Calculated properties

rev-vdW-DF2 run on first-order saddle point for P diffusion into the Si-terminated tetragonal WSi2(112) surface, P coverage 1.2 atoms/nm², between the most stable subsurface sites at depths of up to 2.15 Å and 2.15–4.3 Å (remark: the saddle leads to a state with a displaced host atom) finished: largest displacement of a host atom = 1.09 Å, strain energy of the host lattice = 5.14 eV
rev-vdW-DF2 run on N adsorbed on Si-terminated NbSi2(10-12), least tightly bound of 10 adsorbed N per cell (9.8 per nm²), on its energetically most favorable site, with the others kept on the surface (remark: the layer reconstructs the surface, and other reconstructions may be lower) finished: largest displacement of a host atom (in the cell, from all its N atoms together) = 1.32 Å, strain energy of the host lattice (in the cell, from all its N atoms together) = 6.25 eV
rev-vdW-DF2 run on interstitial O in the Ru(10-11) subsurface, O coverage 4.5 atoms/nm² (3 per cell), most weakly bound atom at its most stable subsurface site within 2.15 Å of the surface, the rest staying adsorbed finished: largest displacement of a host atom (in the cell, from all its O atoms together) = 0.57 Å, strain energy of the host lattice (in the cell, from all its O atoms together) = 2.10 eV
rev-vdW-DF2 run on atomic F on the ferromagnetically ordered Co(0001) surface, least tightly bound of 5 adsorbed F per cell (10.5 per nm²), on its energetically most favorable site, with the others kept on the surface (remark: metastable, as a structure with another adatom moved lies lower) finished: largest displacement of a host atom (in the cell, from all its F atoms together) = 0.14 Å, strain energy of the host lattice (in the cell, from all its F atoms together) = 0.20 eV